Calculated properties

HSE06 on r2SCAN geometries gives an O atom (bonded to 1 Ga and 3 Zn; 3.37 Å from the defect) at interstitial H (charge +1; as a hydroxyl; nearest metals Zn at 2.4 Å, Zn at 2.5 Å, Zn at 2.6 Å, Zn at 2.8 Å and Zn at 2.8 Å) in amorphous Ga-Zn-O with Ga:Zn = 1:5 (remark: such values missed their lab check; a learned potential made the glass) a ¹⁷O quadrupole coupling constant (C_Q) of -2.61 MHz.

DFT-r2SCAN gives an O atom (bonded to 2 In and 1 Ga at 1.81 to 2.24 Å) in amorphous InGaZnO_x (In/Ga/Zn molar ratio 2/3/1) (pristine structure from quench run 8) (remark: such values missed their lab check; a learned potential made the glass) a ¹⁷O quadrupole coupling constant (C_Q) of 5.29 MHz and an electric field gradient asymmetry parameter of 0.52.